| compound | case | functional | remark | energy difference ΔE with respect to the AbA BaC stacking order [meV per unit cell] |
|---|---|---|---|---|
| bilayer of PtSSe (S-Pt-Se from the bottom) on H-MoTe2 midway between AbA BaC and AbA CbA stacking | site letters run upward, cations lowercase and anions uppercase, layers constrained to equal in-plane lattice constants | HSE06-D3(BJ) on r2SCAN+rVV10 geometries | not checked against measurements; sensitive to the layer spacing, which this method didn't relax | 33.72 |